1. rhombohedral KRe2N5 in R-3m: HSE06 calculated electronic band gap 0.28 eV